Simulation summary

crystal, symmetry, method, remark, highest zone-center phonon [cm⁻¹]
trigonal Pb2MgS2Se, "P-3m1, no. 164", DFT (PBE), without LO-TO splitting, 242